First-principles data

adsorbate-free Mo(110), C atom (bonded to H, 2 C and Co, and to Mo of the surface) of intact adsorbed CoCp2, θ = 0.89 nm⁻²; r2SCAN ΔSCF on r2SCAN+rVV10 geometries (remark: not checked against measurements; partly dissociated, with a bond stretched by over 18%); C 1s CLS relative to C coordinated to 4 H in an isolated CH4 molecule, with the pre-adsorption surface work function added -1.71 eV; carbon 1s chemical shift (initial-state part, relative to carbon bonded to 4 H in CH4 vapour, after adding the work function of the surface without adsorbates) 2.73 eV; final-state (FS) term of the C 1s CLS (ref. C bound to 4 H in CH4 gas, adsorbate-free surface WF added) -4.44 eV
dehydrated a-SiO2 surface carrying free OH groups (1.4 per nm²) alongside strained, exposed Si atoms, C atom (bonded to 3 H and N; C-N 1.50 Å) of intact adsorbed Hf(NEtMe)4, θ = 0.69 nm⁻²; HSE06 ΔSCF on r2SCAN+rVV10 geometries (remark: not checked against measurements; one small patch, and a learned potential made the glass; the surface is metastable, as it has a lower form; at best metastable, as a reacted form is lower); carbon 1s core-level shift (CLS) from the C site with 3 H and one N as nearest neighbours in an isolated Hf(NEtMe)4 molecule 0.73 eV
bare, unpassivated (001) surface of the monoclinic polymorph of HfO2, C atom (bonded to 2 C and O) of intact adsorbed acetylacetone (enol), θ = 0.95 nm⁻²; HSE06 ΔSCF on r2SCAN+rVV10 geometries (remark: not checked against measurements; the surface is metastable, as it has a lower form; at best metastable, as a reacted form is lower; a bond of the surface opens); C 1s core-level shift relative to C bonded to O and 2 C in gas-phase Hacac (heavy-atom neighbors at 1.31, 1.38 and 1.49 Å) -1.10 eV
adsorbate-free W(110), C atom (bonded to H, 2 C and Ru, and to W of the surface; one of 2 alike) of intact adsorbed Ru(EtCp)2, θ = 0.88 nm⁻²; RPBE ΔSCF on r2SCAN+rVV10 geometries (remark: not checked against measurements; partly dissociated, with a bond stretched by over 18%); C 1s core-level shift (CLS), vacuum-aligned by adding the adsorbate-free surface's work function, referenced to C bonded to H, 2 C and Ru in an isolated Ru(EtCp)2 molecule (heavy-neighbour distances 1.43, 1.43 and 2.18 Å) -0.62 eV
bare Si(100) in the p(2×2) buckled-dimer reconstruction, C atom (bonded to 3 H and C; one of 4 alike) of intact adsorbed SiH3(NiPr2), θ = 0.85 nm⁻²; r2SCAN ΔSCF on r2SCAN+rVV10 geometries (remark: not checked against measurements; at best metastable, as a reacted form is lower); C 1s BE shift (reference: C attached to C and 3 H in SiH3(NiPr2) vapor) -0.29 eV; initial-state C 1s binding energy shift with respect to C bound to 3 H and another C in gaseous SiH3(NiPr2) 1.20 eV; relaxation contribution to the C 1s chemical shift, referenced to carbon bonded to 3 H and one C in the free SiH3(NiPr2) molecule -1.49 eV
adsorbate-free Ru(0001), C atom (bonded to 2 H, O and C) of intact adsorbed BuOH, θ = 0.99 nm⁻²; PBEsol ΔSCF on r2SCAN+rVV10 geometries (remark: not checked against measurements); core-level C 1s binding-energy shift (relative to C bonded to 2 H, O and C in gaseous BuOH, after adding the adsorbate-free surface's work function) -0.68 eV
hydroxylated α-Al2O3(0001), with 15.3 bridging OH per nm², C atom (in C9H24HfN3; bonded to 3 H and N; one of 3 alike) of the adsorbed product of the step O-H* + Hf(NEtMe)4 → O-Hf(NEtMe)3* + HNEtMe, coverage 0.73 per nm²; r2SCAN ΔSCF on r2SCAN+rVV10 geometries (remark: not checked against measurements; the product may have lower forms); carbon 1s core-level shift (CLS) from the C site with 3 H and one N as nearest neighbours in an isolated Hf(NEtMe)4 molecule -1.46 eV; initial-state C 1s binding energy shift with respect to C bound to 3 H and N in gaseous TEMAH -0.69 eV; final-state term ΔE_final of the C 1s binding-energy shift from C with 3 H and one N as nearest neighbours in Hf(NEtMe)4 vapour -0.77 eV
β-Si3N4(0001) slab terminated by 6.0 NH2 and 6.0 NH per square nanometer of surface, C atom (in C2H5Zn; bonded to 2 H, C and Zn) of the adsorbed product of the step N-H* + ZnEt2 → N-ZnEt* + C2H6, θ = 0.67 nm⁻²; PBEsol ΔSCF on r2SCAN+rVV10 geometries (remark: not checked against measurements; the product may have lower forms); core-level C 1s binding-energy shift (relative to C bonded to 2 H, C and Zn in gaseous ZnEt2) -2.02 eV
adsorbate-free Ir(111), C atom (in CH3; bonded to 3 H, and to Ir of the surface) of reacted ZnMe2 (split into CH3Zn (on Ir) and CH3 (on Ir)), θ = 0.98 nm⁻²; r2SCAN ΔSCF on r2SCAN+rVV10 geometries (remark: not checked against measurements; other products may be lower); core-level C 1s binding-energy shift (relative to C bonded to 3 H and Zn in gaseous ZnMe2, after adding the adsorbate-free surface's work function) -1.42 eV; initial-state part of the C 1s shift (relative to C bonded to 3 H and Zn in gaseous ZnMe2, after adding the adsorbate-free surface's work function) 1.51 eV; final-state (screening) part of the C 1s shift (relative to C bonded to 3 H and Zn in gaseous ZnMe2, after adding the adsorbate-free surface's work function) -2.93 eV
pristine TiN (100) facet, C atom (bonded to 3 H and S) of intact adsorbed MeSO3H, θ = 0.86 nm⁻²; RPBE ΔSCF on r2SCAN+rVV10 geometries (remark: not checked against measurements; at best metastable, as a reacted form is lower); core-level C 1s binding-energy shift (relative to C bonded to 3 H and S in gaseous MeSO3H, after adding the adsorbate-free surface's work function) -2.14 eV
AlN(10-10) with 1 ML of NH2 on Al and 1 ML of H on N (1 ML = one per top-layer atom of that element), C atom (in C4H10Al; bonded to 3 H and C; one of 2 alike) of the adsorbed product of the step N-H* + AlEt3 → N-AlEt2* + C2H6, θ = 1.08 nm⁻²; PBEsol ΔSCF on r2SCAN+rVV10 geometries (remark: not checked against measurements; the product may have lower forms); C 1s core-level shift (CLS) referenced to the C atom with 3 H and one C as neighbors in an isolated triethylaluminum (TEA) molecule -1.45 eV